Simulation summary

Mo on the Fe site in hexagonal MnFe [P6̄m2] (site fraction 1/18) was studied in r2SCAN meta-GGA, where its substitution energy E_sub equals 0.30 eV.

N on the C site (site 3 of 4) in trigonal Hf₂Ti₃Nb₃C₄ [P3m1] (site fraction 1/16) was studied in SevenNet-l3i5 (machine-learned potential), where its substitution energy E_sub equals -1.00 eV.

Within DFT (PBEsol), Tl on the Cd site (site 4 of 4) in monoclinic Cd₄Zn₄SSe₇ [Pm] (site fraction 1/8) is found to have a substitution energy E_sub of 1.38 eV.

Within HSE06 hybrid DFT, Ti on the Zr site in monoclinic Mg₂ZrIr₃ [P2/m] (site fraction 1/8) (remark: doubtful: it includes the strain energy of another functional's geometry) is found to have a substitution energy E_sub of 0.01 eV.

Within r2SCAN meta-GGA, As on the Cu site in chalcopyrite copper aluminum diselenide (site fraction 1/10) is found to have a substitution energy E_sub of 2.67 eV.

Within HSE06 hybrid DFT, P substituting for Te in Sn3AsTe2 [P-1] (1 in 12) (remark: doubtful: it includes the strain energy of another functional's geometry) is found to have a substitution energy E_sub of 0.96 eV.

Within DFT (PBEsol), Pt on the Ni site in rhombohedral SrNiCuZn [R3m] (site fraction 1/8) is found to have a substitution energy E_sub of -1.15 eV.

Within PET-OMat-S (machine-learned potential), W substituting for Si in Nb5Si3 [P63/mcm] (1 in 12) is found to have a substitution energy E_sub of 2.72 eV.